Simulation summary

Compound & System & Method & Remark & Number of the slab's bonds left broken \\
\hline
amorphous Al$_{2}$O$_{3}$ bearing F, in a rearranged configuration & one impact of a neutral 25 eV H atom, normal incidence, b(F) = 1.32 Å and b(Al) = 1.45 Å, with F 0.7 Å above and Al 0.5 Å below the top, T$_{s}$ = 0 K & r²SCAN molecular dynamics & not checked against measurements; one trajectory, not a mean; a learned potential made the glass & 0.00 \\